Calculations on a tin-on-gallium substitution complexed with an iron-on-gallium substitution in wurtzite GaN (+1 charge state, S = 5/2, symmetry close to Cs) with r2SCAN on HSE06 geometries yield a sum of Fe atomic spin populations of 3.99 electrons, a sum of Ga atomic spin populations of 0.12 electrons, a sum of N atomic spin populations of 0.88 electrons and a sum of Sn atomic spin populations of 0.01 electrons.